Calculated properties

Formula, Space group, System, Functional, DOS near E_F (about ±0.4 eV) [states/eV per atom]
CaLa3Se4, Cmmm, "S substituting for Se (next to 2 Ca and 4 La), 1 in 16", HSE06, 0.400